Simulation summary

ordered Ga0.2Al0.8P0.2Sb0.8 (space group R3m) ((0001)-plane biaxial strain: +2%) was studied in HSE, where its theoretical Eg equals 0.7 eV.

intermetallic CuRh3 (space group I4/mmm) (with the lattice vectors of IrRh3) was studied in HSE, where its theoretical Eg equals 0.0 eV.

Within DD-r2SCANH, ordered Mg0.25Zn0.75Cl2 (space group C2) is found to have a theoretical Eg of 8.1 eV.

Within HSE, ReNi2 (space group Cmcm) is found to have a theoretical Eg of 0.0 eV.

Within GGA-PBEsol, intermetallic CaYAu2Ga4 (space group Amm2) is found to have a theoretical Eg of 0.0 eV.

Within HSE, ordered Zn0.75Cd0.25S0.25Se0.5Te0.25 (space group P1) ([001] axis strained uniaxially by +0.8%) is found to have a theoretical Eg of 2.0 eV.

Within BEEF-vdW, YRuSi (yttrium ruthenium silicide) (space group P-6m2) is found to have a theoretical Eg of 0.0 eV.

Within r²SCAN, Zr2TiSSe5 (space group Cm) (at 2 GPa) (remark: doubtful: the gap is so narrow that the bands may be crossed or inverted) is found to have a theoretical Eg of 0.1 eV.

ZrMoSe3Te (space group P3m1) ((0001)-plane biaxial strain: -0.5%) was studied in TPSS, where its theoretical Eg equals 0.0 eV.

Within GFN1-xTB (tight binding), PbSi6C7 (space group R3m) is found to have a theoretical Eg of 1.5 eV.

BeLi2SnS4 (beryllium lithium tin sulfide) (space group I-4) was studied in r²SCAN, where its theoretical Eg equals 3.0 eV.

Within PBE0+SOC, Ag3NO3Se (space group R3c) is found to have a theoretical Eg of 2.7 eV.